Simulation summary

Task: estimate the SCAN result for hexagonal CaCo5 [P6/mmm].
Answer: density of states within about 0.2 eV of the Fermi level 0.790 states/eV per atom, spin polarisation near the Fermi level -72.98 % and largest spin moment on one atom 1.864 μB

Q: What does HSE give for tetragonal silicon ditelluride [I4/mcm] (P = 3 GPa)?
A: The density of states within about 0.2 eV of the Fermi level is 0.217 states/eV per atom.

Task: estimate the GGA-PBEsol result for tetragonal Co5Ni2 [I4/mmm] (P = 2 GPa).
Answer: density of states within about 0.2 eV of the Fermi level 1.079 states/eV per atom and spin polarisation near the Fermi level -72.04 %

Q: What does r²SCAN give for GdMnSi [P4/nmm] (-0.5% biaxial strain in the (100) plane)?
A: The density of states within about 0.2 eV of the Fermi level is 0.601 states/eV per atom, the spin polarisation near the Fermi level is -26.93 % and the largest spin moment on one atom is 6.931 μB.

Task: estimate the vdW-DF2 result for trigonal Ta2MoS2Se4 [P3m1].
Answer: density of states within about 0.2 eV of the Fermi level 0.635 states/eV per atom

Task: estimate the r²SCAN result for tetragonal Cu2SiS4 [I-42m].
Answer: density of states within about 0.2 eV of the Fermi level 0.851 states/eV per atom

Q: What does LDA give for orthorhombic scandium disilicide [Cmcm]?
A: The density of states within about 0.2 eV of the Fermi level is 0.361 states/eV per atom.

Task: estimate the LDA result for PdPt2Si4 [R-3m] (-2.4% biaxial strain in the (0001) plane).
Answer: density of states within about 0.2 eV of the Fermi level 0.356 states/eV per atom

Q: What does r²SCAN give for monoclinic V2Au [C2/m] ((100) plane strained biaxially by -0.5%)?
A: The density of states within about 0.2 eV of the Fermi level is 0.943 states/eV per atom, the energy relative to the unstrained cell is 0.562 meV/atom and the mean in-plane stress, positive in tension is -1.184 GPa.

Q: What does HSE give for orthorhombic Ca2PtAu [Amm2] (under uniaxial strain of +2.4% in the [100] direction)?
A: The density of states within about 0.2 eV of the Fermi level is 0.330 states/eV per atom, the mean Fermi velocity is 6.967 10⁵ m/s and the uniaxial stress, positive in tension is 1.532 GPa.

Q: What does GGA-PBEsol give for ε-Ag3Sn ((100) plane strained biaxially by -2%)?
A: The density of states within about 0.2 eV of the Fermi level is 0.261 states/eV per atom, the energy relative to the unstrained cell is 6.033 meV/atom and the mean in-plane stress, positive in tension is -2.813 GPa.

Task: estimate the HSE result for hexagonal VCu3 [P63/mmc] (remark: not the ground state).
Answer: density of states within about 0.2 eV of the Fermi level 0.338 states/eV per atom, spin polarisation near the Fermi level 0.69 %, shear modulus (Hill average) 42.71 GPa, Young's modulus (Hill average) 113.9 GPa, largest spin moment on one atom 2.464 μB and energy relative to the Fm-3m structure -192.4 meV/atom

Q: What does GGA-PBEsol give for tetragonal Ti3Fe4Ga [P4/mmm] (+4.5% biaxial (001) strain at constant perpendicular cell length) (remark: doubtful)?
A: The density of states within about 0.2 eV of the Fermi level is 0.788 states/eV per atom.

Task: estimate the r²SCAN+SOC result for orthorhombic W2Co3PtNi2 [Pmm2].
Answer: density of states within about 0.2 eV of the Fermi level 0.741 states/eV per atom

Task: estimate the BEEF-vdW result for rhombohedral Ag3CuSe2 [R32] ((11-20) plane strained biaxially by -1.5%).
Answer: density of states within about 0.2 eV of the Fermi level 0.065 states/eV per atom, energy relative to the unstrained cell 2.387 meV/atom and mean in-plane stress, positive in tension -1.113 GPa

Task: estimate the LDA result for Co2AsO6 [P-31m].
Answer: density of states within about 0.2 eV of the Fermi level 0.647 states/eV per atom, spin polarisation near the Fermi level -48.02 % and largest spin moment on one atom 0.377 μB